{"formula": "YSeF", "sg": "P6_3/mmc", "case": "(11-20) facet, 5.9-Å-thick slab", "xc": "vdW-DF2", "ionization potential (IP) [eV]": 6.21}